Simulation summary

Si(001)-(2×1) surface terminated with hydrogen except at the reaction site, band of the twist of SiH2 bonded to Cl and Sn (one mode per cell) at the reacting site after the step SiH2Cl2(g) → SiH2Cl* + Cl* (at the two atoms of one dimer (bare Si and bare Sn)), 2.4 nm² cell by DFT-PBEsol (remark: not checked against measurements; the product may have lower forms) -> infrared intensity per cell for polarization perpendicular to the surface 0.3 km/mol
α-cristobalite SiO2(101) with 4.9 single silanols per nm², band of the skeletal bend at CH bonded to two C and O (mixed with the skeletal bend at Hf bonded to five O; rock of CH3 bonded to C; the higher in wavenumber of 2 such; 4 modes per cell) at the reacting site after the step O-H* + Hf(OiPr)4 → O-Hf(OiPr)3* + iPrOH, 1.6 nm² cell by rev-vdW-DF2 (remark: not checked against measurements; the product may have lower forms) -> infrared intensity per cell for polarization perpendicular to the surface 18 km/mol
a-InGaZnO4 (6.9 OH/nm²), band of the Si-H stretch of SiH3 bonded to O (the 2nd highest in wavenumber of 3 such; one mode per cell) at the reacting site before the step O-SiH3* + H2O → O-SiH2(OH)* + H2 (earlier: SiH3(NiPr2) binds at O-H and loses NiPr2 as HNiPr2), 1.2 nm² cell by rev-vdW-DF2 (remark: not checked against measurements; one small patch, and a learned potential made the glass) -> infrared intensity per cell for polarization perpendicular to the surface 27 km/mol
β-Si3N4(0001) with 6.0 NH2 and 6.0 NH per nm², band of the symmetric N-H stretch of NH2 bonded to Si (one mode per cell) at the reacting site after the step N-H* + HfBr4 → N-HfBr3* + HBr, 1.5 nm² cell by r2SCAN+rVV10 (remark: not checked against measurements; the product may have lower forms) -> infrared intensity per cell for polarization perpendicular to the surface 2.2 km/mol
bare Ir(111), band of the antisymmetric deformation of CH3 bonded to C (2 modes per cell) at the reacting site before the step Et* + H* → C2H6 (earlier: C2H6 dissociates at a bond to H), 1.0 nm² cell by rev-vdW-DF2 (remark: not checked against measurements) -> infrared intensity per cell for polarization perpendicular to the surface 2.6 km/mol
bare Al(111), band of the rock of CH3 bonded to C (4 modes per cell) at the reacting site after the step Ru(dmbd)(CO)3 → Ru(dmbd)(CO)2* + CO* (dmbd = 2,3-dimethylbutadiene), 1.1 nm² cell by r2SCAN+rVV10 (remark: not checked against measurements; the product may have lower forms) -> infrared intensity per cell for polarization perpendicular to the surface 7.4 km/mol
bare (111)-oriented Rh, band of the bend of CH bonded to two C and Co (mixed with the C-C stretch of CH bonded to two C and Co; the 4th highest in wavenumber of 6 such; 2 modes per cell) at the reacting site after the step CoCp(CO)2 → Co(C5H5)(CO)* + CO*, 1.0 nm² cell by r2SCAN+rVV10 (remark: not checked against measurements; the product may have lower forms) -> infrared intensity per cell for polarization perpendicular to the surface 0.5 km/mol